DFT results

According to HSE06 hybrid DFT, orthorhombic F2LiO4Sb3 (Amm2) (remark: doubtful: two programs disagree under PBEsol) has a density ρ of 4.901 g/cm³, a c-axis length of 12.04 Å and an average distance from the F site to its first coordination shell of 3.518 Å.

According to PBEsol+DMFT, monoclinic Fe3MnNi3Pt (Cm) (remark: not the ground state) has a long-time d-shell moment in the paramagnet (maximum over sites) of 3.077 μB and a largest unscreened (instantaneous) d-shell local moment of 3.365 μB.

According to r2SCAN meta-GGA, CsRb3P2Br10 (Pmm2) (at 1.5 GPa) has a calculated energy gap of 2.40 eV.

According to AM05, orthorhombic Ga5NiPdSr (Imm2) (remark: doubtful: it includes the strain energy of another functional's geometry) has an E_f of -0.50 eV atom⁻¹.

According to r2SCAN meta-GGA, monoclinic Pb5S5SeSn (Pm) ([100] axis strained uniaxially by -2%) has an average volume per atom of 26.8 Å3/atom.

According to rVV10, monoclinic C6H4ClNO (P2_1) ((100) plane strained biaxially by -1%) has a total energy per atom referenced to zero strain of 0.134 meV/atom and a direction-averaged in-plane stress σip (positive for tension) of -0.206 GPa.

At the r2SCAN meta-GGA level, rhombohedral LuO6SbZn2 (R3) shows an E_f of -2.23 eV atom⁻¹.

At the DFT (PBEsol) level, tetragonal Ca2O6WZn (I4/m) (fixed Sr2ZnWO6 cell) shows an onset energy of strong light absorption (abs. coeff. 10/μm) of 3.304 eV, a reflectance (589 nm) of 18.64 %, a RI at 589 nm of 2.519, an extinction coefficient at 589 nm of 0.000, a RI at 193 nm of 2.341 and an extinction coefficient at 193 nm of 0.976.

At the HSEsol level, tetragonal Bi2LuY (P4/mmm) (fixed YUBi2 cell) shows a density of states within about 0.2 eV of the Fermi energy of 0.087 states/eV per atom.

According to r2SCAN meta-GGA, monoclinic BiN6Nb2 (C2/m) has a calculated energy gap of 0.00 eV.

According to SevenNet-0 (machine-learned potential), orthorhombic AuNi2Sn (Amm2) (remark: doubtful: it relaxed to a cell whose proportions differ from the given one's by over 8%) has a frequency of the lowest Γ-point optical mode (negative values denote imaginary frequencies) of 31.88 1/cm.

At the r2SCAN meta-GGA level, MgAg2SiSSe3 (Cm) shows an average volume per atom of 24.2 Å3/atom.

According to DFT (PBEsol), cubic C4Cr3Nb (Pm-3m) ((001) plane strained biaxially by -2%) has an average volume per atom of 8.8 Å3/atom.

According to r2SCAN+rVV10, monoclinic CuGeS3 (P2_1/m) has a cell length a of 6.526 Å, a unit-cell parameter b of 3.422 Å, a c-axis length of 9.292 Å, a density ρ of 3.772 g/cm³, a ⟨dNN⟩ of 2.238 Å and a lattice angle β of the conventional cell of 99.66 deg.

Measurements on O2Si (amorphous) find an electron mass of 0.5 m_e (film, tunnelling effective mass, thermally grown thin oxide, Fowler-Nordheim tunnelling). At the DFT-LDA level, tetragonal O2Si (I-42d) (under 6 GPa pressure) shows a conduction-band effective mass of 2.39 m₀.

According to BEEF-vdW, cubic AuCuSb (P2_13) has an average volume per atom of 20.6 Å3/atom.